Computed values

Compound	Space group	System	Functional	Remark	Change in defect formation energy at -1.5% volumetric strain under hydrostatic deformation, charge state -2, Fermi level at the VBM [meV]	Change in defect formation energy at +1.5% volumetric strain under hydrostatic deformation, charge state -2, Fermi level at the VBM [meV]	Formation enthalpy change of the defect in charge state -2 with -2% equibiaxial strain in the (001) plane, Fermi energy at the valence-band edge [meV]	Formation enthalpy change of the defect in charge state -2 with +2% equibiaxial strain in the (001) plane, Fermi energy at the valence-band edge [meV]	Change in defect formation energy at -1% strain under uniaxial stress along [100], charge state -2, Fermi level at the VBM [meV]	Change in defect formation energy at +1% strain under uniaxial stress along [100], charge state -2, Fermi level at the VBM [meV]
HfO2	Pca2_1	vacant O site adjacent to a Sr substitutional on Hf (Va_O–Sr_Hf), most stable geometry for each charge state	hybrid DFT (HSE06)	not checked against measurements	231	-225	305	-373	18	-23